DFT results

Compound & Space group & Case & Theory & Remark & Highest optical phonon frequency at Γ [1/cm] \\
\hline
Ba5Te3SSe & Cm & - & PET-OMAD-S (machine-learned potential) & without LO-TO splitting & 162 \\
Ca2NiN2 & C2/m & - & GGA-PBEsol & without LO-TO splitting & 681 \\
CuSc2ZrO & P4/mmm & - & HISS & without LO-TO splitting & 546 \\
Ta2Pd & Fmmm & - & r²SCAN & without LO-TO splitting & 175 \\
HgZnS2 & Pna21 & biaxially strained by +2% in the (001) plane, cell otherwise fixed & PET-MAD-S 1.6 (machine-learned potential) & without LO-TO splitting & 303 \\
KInO2 & P63/mmc & -1% biaxial strain parallel to (11-20) & HSE & without LO-TO splitting & 528 \\
Sr2SnI6 & C2/m & +3% biaxial strain in the (001) plane, other dimensions held & PET-OMat-S+D3(BJ) (machine-learned potential) & without LO-TO splitting & 136 \\
Hg3Zn5S5Se3 & P3m1 & - & Stillinger-Weber (force field) & without LO-TO splitting & 449 \\